DFT results

Formula; Space group; System; Method; Remark; Result
hexagonal barium silver phosphide (BaAgP); P63/mmc; (10-13) surface plane; r²SCAN; -; surface energy 0.73 J/m²
orthorhombic hafnium germanide (HfGe); Pnma; -; r²SCAN; -; "shear modulus 72 GPa; Young's modulus 185 GPa"
orthorhombic rubidium erbium mercury telluride (RbErHgTe3); Cmcm; -; HSE06+D3; 4f levels left out; "calculated least direct gap 1.60 eV; calculated band gap with spin-orbit coupling 1.37 eV"
orthorhombic intermetallic SrPdIn2; Cmcm; neutral missing Sr atom (VSr), Sr-rich; r²SCAN; -; formation energy 2.43 eV